DFT results

tetragonal BiFe4Pd15 (space group P4/mmm)
functional: DFT-r2SCAN
net spin moment: 0.90 μB/atom

Ta3NbMn8 (space group P3m1)
functional: DFT-r2SCAN
net spin moment: 0.00 μB/atom

tetragonal Co3MnPt12 (space group P4/mmm)
functional: DFT-r2SCAN
net spin moment: 0.87 μB/atom

rhombohedral K4Np3S8Sc (space group R-3m)
functional: r²SCAN+rVV10
net spin moment: 0.75 μB/atom

monoclinic C12H14Cl4CuF2N2 (space group P21/c)
functional: r²SCAN+rVV10
net spin moment: 0.03 μB/atom

SrCoIn5 (space group P4/mmm)
functional: DFT-r2SCAN
net spin moment: 0.00 μB/atom

Ba3MgNp2O9 (space group P-3m1)
functional: DFT-r2SCAN
net spin moment: 0.00 μB/atom

monoclinic GaLi2NiO4 (space group P2/m)
functional: r²SCAN+U
net spin moment: 0.12 μB/atom

orthorhombic Co3NiZr4 (space group Pmm2)
functional: DFT-r2SCAN
net spin moment: 0.04 μB/atom

tetragonal Na2NiO2Rb (space group I4/mmm)
functional: DFT-r2SCAN
net spin moment: 0.00 μB/atom

monoclinic Li4O6OsY (space group C2)
functional: DFT-r2SCAN
net spin moment: 0.00 μB/atom

orthorhombic Co2CuY2 (space group Immm)
functional: DFT-r2SCAN
net spin moment: 0.00 μB/atom